{"compound": "NbAs (niobium arsenide)", "space_group": "I41md", "system": "freestanding 0.68-nm-thick (112)-oriented thin film, asymmetric slab of 6 atomic layers, ordered H adlayer (3.2 atoms/nm²) on the Nb-terminated top surface", "method": "r²SCAN", "remark": "magnetic here, unlike the bulk, perhaps spuriously", "z(H) − z(highest film atom) [angstrom]": 0.95, "minimum distance between adsorbed H and its nearest Nb neighbor [angstrom]": 1.93}